Computed values

Within DFT-r2SCAN, Th₂(CN₂)N₂ (P1̄) (no spin) is found to have an atomic volume of 15 Å3/atom. Within r2SCAN+U, Pb₂VTcO₆ (P4/mbm) is found to have an atomic volume of 12 Å3/atom. Rb₂BeCo₂Se₄ (P4₂/nnm) (transition: Néel) was studied in r2SCAN linear response, Monte Carlo, where its T_N (linear response) equals 219 K. BeB2O4 (I-4) (no spin) was studied in DFT-r2SCAN, where its computed direct band gap equals 7.93 eV.